## layered-hexagonal ZnO with zero layer buckling imposed, εxx = εyy = -3% referred to the wurtzite phase's (0001) plane
r2SCAN+rVV10 results
mean Bader charge on Zn atoms: 1.30 e
mean Bader charge on O atoms: -1.30 e